Simulation summary

LaOs (10-10) (P6₃/mmc)
functional: DFT-LDA
surface energy: 1.2 J/m²

Sm₃ReO₈ (10-1) (P2₁/c)
functional: r2SCAN meta-GGA
surface energy: 1.0 J/m²

CsHf₂Sb₂N (P4/mmm)
functional: r2SCAN meta-GGA
volume: 28 Å³ per atom

BaMgAl₄CSe₆ (F-43m)
functional: r2SCAN meta-GGA
shear modulus: 40 GPa
Young's modulus: 101 GPa